Hg2Zn3SeTe4 (space group Cm), S substituting for Te (site 3 of 4), 1 in 12; r2SCAN meta-GGA; energy of substitution -0.21 eV
Ba5SrLu4O10Te2 (space group I4mm); HSE06 hybrid DFT; D_calc 7.061 g/cm3; average nearest-neighbor distance 2.462 Å; unit-cell edge length a 6.167 Å; lattice constant c 23.37 Å; average bond length from Sr to its 4 closest atoms 2.576 Å; average bond length from Ba to its 4 closest atoms 2.865 Å